Calculations on Y4Pd in I-42d with r2SCAN yield an interstitial electron count per f.u. of 0.14.

Calculations on C14H20O2S in P1, #1 with r²SCAN+rVV10 yield a calculated band-gap energy of 3.4 eV.

With r²SCAN+U, we obtain for CsLiUCl5 in C2/c, #15 a cell volume per atom of 34 Å^3/atom.

With r2SCAN, we obtain for CaRhIrGa2 in I-4m2, #119 an average Ca Bader charge of 1.46 e, an average Rh Bader charge of -0.71 e, an average Ir Bader charge of -1.14 e and an average Ga Bader charge of 0.19 e.

Calculations on Tl2LaInCl6 in P2_1/c, #14 with r²SCAN+rVV10 yield an energy above the hull (EAH) of 78 meV atom⁻¹, a cohesive energy of 3.72 eV atom⁻¹, a crystal density of 4.57 g/cm^3 and an E_form (SOC) of -1.738 eV atom⁻¹.

Calculations on BaScGe in P4/nmm with r2SCAN yield a DOS(EF) of 0.40 per eV per atom.

Calculations on V2Ru in I4/mmm, #139 with r2SCAN yield an unscreened intraband plasma energy of 5.76 eV, a minimum unscreened plasma energy over polarizations of 5.23 eV, a lowest-energy plasmon of 10.69 eV, a fraction of incident sunlight absorbed by an opaque specimen of 37 %, a VLT (10 nm film) of 10 % and an energy width ΔE of the hyperbolic window of 0.00 eV.

Calculations on Rb4Y3NpS8 in R-3m, #166 with r²SCAN+rVV10 yield a net magnetic moment μ of 0.2 μB per atom.